Simulation summary

We ran harmonic transition-state theory on optB88-vdW//rev-vdW-DF2 on SiH3CH3* → CH3* + SiH3* on TiSi2(021) (C49, Si-term., a < c < b) (remark: the same calculation in rev-vdW-DF2 missed its lab check on barriers) and found that its log10(k_f/s⁻¹) at 200 °C is -4.3, its log10(k_f/s⁻¹) at 300 °C is -1.5, its log10(k_f/s⁻¹) at 400 °C is 0.5, its log10 of the reverse rate constant in s⁻¹ at 300 °C, per site at unit coverages is -9.3 and its log10 of the reaction probability per gas-surface collision at 300 °C is -14.3.

We ran harmonic transition-state theory on rev-vdW-DF2 on Mo(C6H6)(NH2)* dissociation to Mo(C6H6)* + NH2* on β-Mo2N(001) (Mo/N termination) (remark: this method missed its lab check on barriers) and found that its log10(k_f/s⁻¹) at 200 °C is 5.6, its log10(k_f/s⁻¹) at 300 °C is 6.9, its log10(k_f/s⁻¹) at 400 °C is 7.8 and its log10 of the reverse rate constant in s⁻¹ at 300 °C, per site at unit coverages is 9.0.